{"compound": "β-K2SO4-type Tl2SeO4", "method": "r²SCAN+rVV10", "density [g/cm³]": 7.23, "energy above competing phases [meV/atom]": -38, "cohesive energy [eV/atom]": 3.62, "expt.": "density = 6.875 g/cm³"}
{"compound": "CdZn4O5", "space_group": "I-4m2", "system": "(1110) surface", "method": "DD-RSH-CAM, as a correction to r²SCAN+rVV10", "ionisation energy by DD-RSH-CAM [eV]": 7.49, "electron affinity by DD-RSH-CAM [eV]": 4.52}
{"compound": "Sr3HoRhO6", "space_group": "R-3c", "method": "r2SCAN meta-GGA", "volume [Å³/atom]": 14.1}
{"compound": "orthorhombic La2Ni2In", "space_group": "Pbam", "method": "r²SCAN+rVV10", "shear modulus [GPa]": 27, "Young's modulus [GPa]": 71}